DFT results

With HSE06 on r2SCAN geometries, we obtain for an O atom (neighbours In at 2.10 Å (which has 5 O), In at 2.12 Å (5 O), In at 2.30 Å (6 O), In at 2.31 Å (5 O); 2.43 Å from the defect) at an O vacancy (charge 0; the missing O was bonded to 4 In; nearest metals In at 1.9 Å, In at 2.3 Å, In at 2.5 Å, In at 2.7 Å and Zn at 3.1 Å) in amorphous indium-zinc oxide (5:1 In:Zn) (remark: such values missed their lab check; a learned potential made the glass; it may ionize in a larger cell) a ¹⁷O quadrupolar coupling constant C_Q of 2.55 MHz and an electric field gradient asymmetry parameter of 0.04.